We ran r2SCAN on a substitutional vanadium impurity at the Sc site in NaCl-type scandium monoselenide (substituted fraction x = 1/16) and found that its lattice constant a is 5.456 Å, its mean distance from the doped site to its 6 nearest neighbours is 2.669 Å and its change in volume per atom is -0.285 %.

When zinc-blende ZnS is calculated with PBEsol, the lattice constant a is 5.361 Å, the density is 4.201 g/cm³, the mean distance to the nearest neighbour is 2.321 Å and the mean distance from Zn to its 4 nearest neighbours is 2.321 Å. Experiment gives ZnS (F-43m) a = 5.41 Å (cubic, 300 K) and a density of 4.09 g/cm³ (sphalerite).

When VB [I41/amd] is calculated with r2SCAN, the lattice constant a is 2.989 Å, the lattice constant c is 16.05 Å, the density is 5.721 g/cm³, the mean distance to the nearest neighbour is 2.011 Å and the mean distance from V to its 7 nearest neighbours is 2.248 Å. When VB (CrB type, Cmcm) is measured, the density is 5.44 g/cm³ (pycnometry).

When a substitutional Pd impurity at the Ni site in intermetallic Fe₅Pt₃Ni₂ [P4/mmm, No. 123] (12.5% Pd-doped) is calculated with PBEsol, the lattice constant a is 2.635 Å, the lattice constant c is 18.09 Å, the mean distance from the doped site to its 12 nearest neighbours is 2.591 Å and the change in volume per atom is 0.926 %.

When Hf6NiSe2 [P-62m] is calculated with r2SCAN, the lattice constant a is 7.369 Å, the lattice constant c is 3.574 Å, the density is 12.72 g/cm³, the mean distance to the nearest neighbour is 2.711 Å and the shortest distance between two atoms is 2.540 Å.

We ran r2SCAN on ScCoC2 [P4/nmm] and found that its lattice constant a is 3.339 Å, its lattice constant c is 7.174 Å, its density is 5.313 g/cm³, its mean distance to the nearest neighbour is 1.754 Å and its mean distance from Co to its 4 nearest neighbours is 1.986 Å. In the lab, it shows a = 3.334, c = 7.292 Å (PbFCl-type or UCoC2-type structure).

We ran r2SCAN on a substitutional C impurity at the N site (site 1 of 3) in zirconium niobium nitride ZrNb₂N₃ [P6̄m2, No. 187] (substituted fraction x = 1/24) and found that its lattice constant a is 3.034 Å, its lattice constant c is 16.70 Å, its mean distance from the doped site to its 6 nearest neighbours is 2.227 Å and its change in volume per atom is 0.224 %.

We ran HSE06 on Rb₂ZrCl₄Br₂ [I4/m, No. 87] and found that its lattice constant a is 7.427 Å, its lattice constant c is 10.85 Å, its density is 3.127 g/cm³, its mean distance to the nearest neighbour is 2.726 Å and its shortest distance between two atoms is 2.459 Å.

We ran r2SCAN on a substitutional Fe impurity at the Mn site in intermetallic TiW₂Mn [F4̄3m, No. 216] (substituted fraction x = 1/8) and found that its lattice constant a is 6.143 Å, its mean distance from the doped site to its 8 nearest neighbours is 2.663 Å and its change in volume per atom is -0.070 %.

When Sb substituting for Te in KAuTe2 [P4/mbm] (1 in 16) is calculated with HSE06, the lattice constant a is 8.287 Å, the lattice constant c is 4.016 Å, the mean distance from the doped site to its 2 nearest neighbours is 2.649 Å and the change in volume per atom is -0.196 %.

When a substitutional N impurity at the O site in Ti₃SiO [Cmcm, No. 63] (substituted fraction x = 1/6) is calculated with r2SCAN, the lattice constant a is 3.152 Å, the lattice constant b is 10.33 Å, the lattice constant c is 7.962 Å, the mean distance from the doped site to its 6 nearest neighbours is 2.095 Å and the change in volume per atom is 0.059 %.

We ran PBEsol on Sn substituting for Sb in In7As5Sb2 [C2/m] (1 in 4) and found that its lattice constant a is 7.016 Å, its lattice constant b is 29.00 Å, its lattice constant c is 4.019 Å, its mean distance from the doped site to its 6 nearest neighbours is 3.000 Å and its change in volume per atom is 0.029 %.

When a substitutional Y impurity at the Zr site (site 3 of 3) in intermetallic Zr₅Ru [P4/mmm, No. 123] (substituted fraction x = 1/20) is calculated with r2SCAN, the lattice constant a is 3.271 Å, the lattice constant c is 12.06 Å, the mean distance from the doped site to its 12 nearest neighbours is 3.256 Å and the change in volume per atom is 1.252 %.

When In₂GaP₂Sb [Imm2, No. 44] is calculated with HSE06, the lattice constant a is 4.232 Å, the lattice constant b is 12.57 Å, the lattice constant c is 5.993 Å, the density is 5.032 g/cm³, the mean distance to the nearest neighbour is 2.481 Å and the shortest distance between two atoms is 2.378 Å.

We ran HSE06 on corundum-type gallium(III) oxide and found that its lattice constant a is 4.981 Å and its lattice constant c is 13.44 Å. In experiments on Ga2O3 (R-3c), a = 4.982, c = 13.439 Å (corundum).

When Ta4FeZn [P4/mcc] is calculated with r2SCAN, the lattice constant a is 6.192 Å and the lattice constant c is 5.055 Å.